Formula & Symmetry & Theory & Result \\
\hline
CdInAsS & R3m, No. 160 & MACE-MPA-0 (machine-learned potential) & elastic stiffness c44 18.16 GPa; ν$_{VRH}$ 0.336; longitudinal wave velocity of the polycrystalline aggregate 3.997 km s⁻¹; polycrystalline transverse sound velocity 1.987 km s⁻¹; θ$_{D}$ from elastic constants 218.4 K \\
ZrMg2Ga & I4/mmm & PET-OMAD-S (machine-learned potential) & elastic stiffness c44 18.68 GPa; ν$_{VRH}$ 0.365 \\
MoIr$_{2}$CuAl$_{4}$ & P4mm, No. 99 & PET-OMat-S (machine-learned potential) & elastic stiffness c44 110.2 GPa; ν$_{VRH}$ 0.317; longitudinal wave velocity of the polycrystalline aggregate 5.313 km s⁻¹; polycrystalline transverse sound velocity 2.752 km s⁻¹; θ$_{D}$ from elastic constants 380.2 K \\
CaRh$_{3}$GaGe & P$\bar{6}$m2, No. 187 & DFT-PBEsol & elastic stiffness c44 85.36 GPa; orientationally averaged unscreened plasma frequency 5.512 eV; intraband plasma energy for polarisation parallel to the basal plane 2.962 eV; c-axis Drude plasma frequency 8.579 eV; mean ρ$_{0}$ × λ over crystal directions 11.56 10⁻¹⁶ Ω m²; resistivity–mean free path product in the basal plane 31.10 10⁻¹⁶ Ω m² \\
In$_{2}$Al$_{2}$As$_{3}$Bi & R3m, No. 160 & PET-MAD-S 1.6 (machine-learned potential) & elastic stiffness c44 23.23 GPa; ν$_{VRH}$ 0.300; longitudinal wave velocity of the polycrystalline aggregate 4.082 km s⁻¹; polycrystalline transverse sound velocity 2.180 km s⁻¹; θ$_{D}$ from elastic constants 239.8 K \\
gallium orthoniobate (GaNbO$_{4}$) & I$\bar{4}$m2, No. 119 & PET-OMat-S+D3(BJ) (machine-learned potential) & elastic stiffness c44 26.67 GPa; ν$_{VRH}$ 0.387; longitudinal wave velocity of the polycrystalline aggregate 6.711 km s⁻¹; polycrystalline transverse sound velocity 2.877 km s⁻¹; θ$_{D}$ from elastic constants 416.4 K \\
Zn5Hg3S8 & P3m1 & PET-OMat-S (machine-learned potential) & elastic stiffness c44 21.91 GPa; ν$_{VRH}$ 0.319; longitudinal wave velocity of the polycrystalline aggregate 4.098 km s⁻¹; polycrystalline transverse sound velocity 2.114 km s⁻¹; θ$_{D}$ from elastic constants 249.2 K \\
Ca$_{6}$SnSe$_{2}$S$_{6}$ & Fm$\bar{3}$m, No. 225 & rev-vdW-DF2 & elastic stiffness c44 27.29 GPa; ν$_{VRH}$ 0.225; longitudinal wave velocity of the polycrystalline aggregate 5.485 km s⁻¹; polycrystalline transverse sound velocity 3.268 km s⁻¹; θ$_{D}$ from elastic constants 366.6 K \\